Calculated properties

We ran LAK on r²SCAN geometries on a Zn atom (neighbours O at 2.01, 2.01, 2.05 and 2.12 Å; nearest metal Ga at 2.68 Å; 2.0 Å from the defect) at an O vacancy (charge +1; the missing O was bonded to 2 Ga and 1 Zn; nearest metals Ga at 1.8 Å, Zn at 2.0 Å, Ga at 2.6 Å, Ga at 3.0 Å and Zn at 3.5 Å) in amorphous phase of InGaZnO4 (3 K/ps quench) (remark: not checked against measurements; a learned potential made the glass; the isotropic part lacks core polarization; this form is never the stable one in HSE06) and found that its isotropic ⁶⁷Zn hyperfine coupling is 31.5 MHz, its principal ⁶⁷Zn hyperfine value (smallest in size) is 27.9 MHz, its principal ⁶⁷Zn hyperfine value (middle in size) is 28.7 MHz and its principal ⁶⁷Zn hyperfine value (largest in size) is 37.9 MHz.
When a C atom (in C3H9Si; bonded to 3 H and Si) of the adsorbed product of the step SiMe3(NMe2) → SiMe3* + NMe2* on pristine Mo(110) (coverage 0.89 per nm²) is calculated with PBEsol ΔSCF on r²SCAN+rVV10 geometries (remark: not checked against measurements; the product may have lower forms), the core-level C 1s binding-energy shift (relative to C bonded to 3 H and Si in gaseous SiMe3(NMe2), after adding the adsorbate-free surface's work function) is -1.05 eV.
We ran transition-state theory on r²SCAN+rVV10 on the reaction Ru(EtCp)2 → C14H17Ru* + H* (by C-H scission; Ru(EtCp)2 = bis(ethylcyclopentadienyl)ruthenium) at a full inhibitor layer of diethyl disulfide (bound by Et2S2 → 2 C2H5S*; 2.5 per nm²) on bare Ru(0001) surface (1.57 nm² cell, gas at 10 Pa) (remark: not checked against measurements; an unconfirmed saddle; the inhibitors move aside, over an unknown barrier; with estimated vibrations) and found that its Arrhenius activation energy of the reaction from the adsorbed state (250 °C) is 0.63 eV, its log10 of the prefactor of the reaction from the adsorbed state in s⁻¹ (250 °C) is 12.8, its log10 of the rate constant of the reaction from the adsorbed state in s⁻¹ (250 °C) is 6.7, its log10 of the reverse rate constant in s⁻¹ (250 °C) is 9.6 and its log10 of the reaction probability per collision (250 °C) is -6.8.
We ran RPBE//r²SCAN+rVV10 on the reaction PH2* → PH* + H* (decomposition of an adsorbed fragment; the group's H moves to a surface Ge atom that is two bonds from its site, and its P atom bonds to a surface Ge atom that is two bonds from its site) at the two atoms of one dimer (Ge-PH2 and Ge-H) on otherwise bare Ge(001)-(2×1) strained −1.5% in plane (2.48 nm² cell) (remark: not checked against measurements; a state with two lone dangling bonds may have a lower, spin-polarized form) and found that its reaction energy is 0.76 eV.
When the gas-phase ion-pair formation e⁻ + SnCl3(NHtBu) → SnCl3⁻ + NHtBu⁺ (rearranged) + e⁻ is calculated with ωB97M-V//ωB97X-D3(BJ) (remark: not checked against measurements), the thermochemical threshold energy at 0 K is 3.72 eV.
When Ge solute atom at an Al lattice site, coherent TB on (111), in scandium trialuminide in Pm-3m, No. 221 (a mirror twin) is calculated with r²SCAN (VASP), the Bader charge of Ge (on the site nearest the fault plane) is -1.8 e, the shortest Ge-Al distance (on the site nearest the fault plane) is 2.677 Å, the displacement of Ge off its site (on the site nearest the fault plane) is 0.10 Å, the Bader charge of Ge (far from the fault) is -1.4 e, the shortest Ge-Sc distance (far from the fault) is 2.837 Å and the displacement of Ge off its site (far from the fault) is 0.01 Å.
When L21 ScNi2Ga (r2SCAN structure) is calculated with HSE06 + Boltzmann transport with a constant mean free path (remark: not checked against measurements), the transverse orbital magnetoresistance Δρ/ρ (averaged over three axes, with field times mean free path at 100 T nm) is 0.79 %, the transverse orbital magnetoresistance Δρ/ρ (averaged over three axes, with field times mean free path at 1000 T nm) is 24 %, the longitudinal orbital magnetoresistance Δρ/ρ (averaged over three axes, with field times mean free path at 100 T nm) is 0.25 % and the longitudinal orbital magnetoresistance Δρ/ρ (averaged over three axes, with field times mean free path at 1000 T nm) is 7.0 %.
When the reaction Si-H + HF → Si-F + H2 of one molecule with one Si-H bond in Si44N62H26 supercell representing amorphous SiN:H with 20 at% H (at one 1.49 Å bond picked for a low product, with the attacked Si bonded to 1 H and 3 N, and the leaving H to 1 Si, before the molecule comes) is calculated with r²SCAN+rVV10 (remark: the glass is a bond-switching model), the Bader charge of the attacked Si is 3.00 e and the Bader charge of the leaving H is -0.69 e.
When the reaction [C4H9O3P]H* + MoO2Cl2 → [C4H9O3P]MoO2Cl* + HCl at a full inhibitor layer of butylphosphonic acid (bound by BuPO3H2 + OH* → PC4H10O3* + H2O; 0.7 per nm²) on methylated amorphous SiO2 with 2.8 × 10¹⁴ Si-CH3/cm² and 1.4 × 10¹⁴ OH/cm² (SiOCH model) (1.45 nm² cell) is calculated with rev-vdW-DF2//r²SCAN+rVV10 (remark: not checked against measurements; from a constrained structure, not a true saddle; one patch of a glass that a learned potential made; the constraint may raise the top; the slab may have a lower form), the transition-state energy (relative to the separated reactants) is -0.32 eV and the activation barrier (from the adsorbed state) is 0.54 eV.
When the gas-phase ion-pair dissociation e⁻ + CoCl2(AsH3) → CoCl(AsH3)⁺ + Cl⁻ + e⁻ is calculated with PBE0-D3(BJ)//ωB97X-D3(BJ) (remark: not checked against measurements), the thermochemical threshold energy at 0 K is 7.57 eV.
We ran r²SCAN ΔSCF on r²SCAN+rVV10 geometries on a C atom (bonded to 3 H and C) of intact adsorbed EtSH on bare, unpassivated (100) TiN (coverage 0.86 per nm²) (remark: not checked against measurements) and found that its initial-state part of the C 1s shift (relative to C bonded to 3 H and C in gaseous EtSH, after adding the adsorbate-free surface's work function) is 0.58 eV.
When a C atom (in C2H5Zn; bonded to 3 H and C) of reacted ZnEt2 (split into C2H5Zn (on Ru) and C2H5 (on Ru)) on bare, unpassivated (110) RuAl (coverage 1.00 per nm²) is calculated with RPBE ΔSCF on r²SCAN+rVV10 geometries (remark: not checked against measurements; other products may be lower; a charge-transfer final state, so the main line may lie higher), the core-level C 1s binding-energy shift (relative to C bonded to 3 H and C in gaseous ZnEt2, after adding the adsorbate-free surface's work function) is -1.30 eV.
We ran optB88-vdW//r²SCAN+rVV10 on the reaction Ru(CO)3(tmm·H)* + H2 → RuH(CO)3(tmm·H)* + H* (with that H on an atom that held the fragment) on hydroxylated monoclinic ZrO2(-111), with 4.5 bridging OH per nm², carrying the product of O-H* + Ru(tmm)(CO)3 → O-Ru(CO)3(tmm·H)* (1.33 nm² cell) (remark: not checked against measurements; the reference surface relaxed to a lower form; the surface rearranged as it relaxed) and found that its transition-state energy (relative to the separated reactants) is 1.12 eV and its reaction energy (from the separated reactants to the adsorbed products) is -0.37 eV.
We ran r²SCAN+rVV10 on an unsupported (112) thin film of I41/amd anatase TiO2 with a thickness of 6 metal-atom layers (with 2 H2O taken up on each face per 29 Å² cell) (remark: not checked against measurements) and found that its mean bond length in cation layer 1 (counted from the surface, mean of both faces) is 1.919 Å, its mean bond length in cation layer 2 (counted from the surface, mean of both faces) is 1.942 Å and its mean bond length in cation layer 3 (counted from the surface, mean of both faces) is 1.945 Å.
When an indium substitutional on molybdenum in 2H-molybdenum diselenide is calculated with r²SCAN+rVV10 (remark: this charge state isn't settled), the distance from the In atom to its nearest neighbour, Se (charge 0) is 2.66 Å, the displacement of the In atom from the lattice site (charge 0) is 0.08 Å, the distance from the In atom to its nearest neighbour, Se (charge -1) is 2.66 Å and the displacement of the In atom from the lattice site (charge -1) is 0.07 Å.
We ran harmonic transition-state theory on RPBE//rev-vdW-DF2 on the fragmentation Ta(HF)(NH)F3(a) → Ta(NH)F3(a) + HF(a) on (10-11)-oriented ε-TaN with nitrogen termination (remark: a reactant or product has no intact minimum) and found that its log10 of the forward rate constant in s⁻¹ (200 °C) is 4.4, its log10 of the forward rate constant in s⁻¹ (300 °C) is 5.9 and its log10 of the forward rate constant in s⁻¹ (400 °C) is 6.9.
We ran r²SCAN+rVV10 on the band of the antisymmetric deformation of SiH3 bonded to Si (2 modes per cell) at the reacting site after the step Si2H6(g) → Si2H5* + H* (at two bonded surface atoms (bare Si and bare Si)) on H-terminated Si(110) (apart from the reaction site) (1.3 nm² cell) (remark: the product may have lower forms) and found that its harmonic wavenumber of the band's lowest mode is 938 cm-1, its harmonic wavenumber of the band's highest mode is 951 cm-1, its harmonic wavenumber (as seen by a field normal to the surface) is 938 cm-1 and its harmonic wavenumber (as seen by a field parallel to the surface) is 947 cm-1.
We ran HSE06 on r²SCAN geometries on Se-doped InP (F-43m, 7.3×10²⁰ cm⁻³, 3.7% of P sites substituted) (periodic array of neutral dopants, at the undoped r2SCAN+rVV10 lattice, no spin-orbit coupling) (remark: not checked against measurements) and found that its number of free electrons per dopant is 1 and its theoretical band gap of the undoped host is 1.401 eV.
We ran scalar-relativistic MP2 on an isolated pair of neutral Ne and Ca atoms (lowest electronic state found, spin-unrestricted) (remark: unlike r2SCAN's) and found that its net number of unpaired spins (0.8 Å apart) is 0.00.
When Sb single atom + 2 V_Se (adjacent, both top layer) in free-standing 1H-WSe2 monolayer is calculated with rev-vdW-DF2 on r²SCAN+rVV10 geometries (remark: the same calculation in r2SCAN+rVV10 missed its lab check), the binding energy (at its deepest site, against the free atom, positive if bound) is 3.44 eV, the energy relative to the free atom (at the transition state for passing through) is 2.18 eV, the energy relative to an adatom on the pristine sheet (at its deepest site) is -3.15 eV and the energy relative to an adatom on the pristine sheet (at the transition state for passing through) is 2.48 eV.
We ran r2SCAN on brittle cleavage parallel to the (100) crystallographic plane of strontium titanate in Pm-3m, No. 221 (cubic perovskite structure, cut between atomic planes 1.95 Å apart, with Sr and O outermost on one side and Ti and O on the other) (remark: not checked against measurements; in r2SCAN the structure is unstable, or nearly so, even before it's strained; may depend on the slab's thickness) and found that its relaxed work of separation (both faces together, in the 1×1 cell) is 2.45 J/m², its rigid work of separation (both faces together, unrelaxed) is 2.85 J/m² and its rigid work of separation per broken bond is 0.54 eV.
When interstitial O near the interface of HfO2/SiO2 on Si(001) (0.6 Å into the Si from interface 1, the upper (001) face of Si against SiO2, bonded to 2 Si at charge 0, bonded to 2 Si at charge -2) is calculated with TASK (remark: one site in one model; shallow levels aren't counted), the stable charge across the gap of Si is 0.00 e.
When the reaction CF3CH2CF3(g) → CF3CH2(g) + CF3(g) (parent molecule: 1,1,1,3,3,3-hexafluoropropane) is calculated with B2GP-PLYP-D3(BJ)//ωB97X-D3(BJ) (remark: not checked against measurements), the bond dissociation energy at 0 K is 4.06 eV.
When Si substituting for Sc at the coincidence interface of Al3Sc(111) with two sheets of graphene (one solute atom per 0.87 nm², matched at 3:16 surface cells, rotated by 30°, graphene strained by 1.8% and 1.8%) is calculated with RPBE+D4 (remark: not checked against measurements; an idealized interface, with no sites tried inside the graphene; the solute relaxes over 1 Å off that site), the segregation energy from a substitutional site in bulk Al3Sc (negative if bound) (most stable site) is -0.41 eV.